crystal & case & theory & remark & distance from the H atom to its nearest neighbour, O (charge +1) [Å] \\
\hline
α-NbO₂ & H interstitial defect & HSE06 & this charge state isn't settled & 0.97 \\